First-principles data

| formula | symmetry | theory | remark | highest optical phonon frequency at Γ [cm⁻¹] |
|---|---|---|---|---|
| AlO3Sc | R3c, no. 161 | r2SCAN meta-GGA | without LO-TO splitting | 719 |